First-principles data

Within B3LYP, CsBa2PI2 (space group P-6m2) is found to have a calculated band-gap energy of 2.16 eV.

SnZnO2 (space group Pmma) was studied in DFT-LDA (remark: doubtful: so small a gap may close between the k-points), where its calculated band-gap energy equals 0.06 eV.